CaB2C6 [P6/mmm]
functional: r2SCAN meta-GGA
volume: 11 Å³ per atom